First-principles data

alpha-cristobalite SiO2 (101) surface carrying 4.9 × 10¹⁴ single silanols/cm², band of the O-H stretch of weakly hydrogen-bonded OH bonded to Si (the lower in wavenumber of 2 such; 2 modes per cell) at the reacting site before the step O-SiMe3* + Sn(NMe2)4 → O-Sn(NMe2)3* + SiMe3(NMe2) (earlier: SiMe3(NMe2) binds at O-H and loses NMe2 as HNMe2), slab model with a cell area of 1.6 nm² by r2SCAN+rVV10 (remark: such values missed their lab check in r2SCAN+rVV10; rough for a hydrogen-bonded group) -> anharmonic frequency (Morse estimate) 3498 cm-1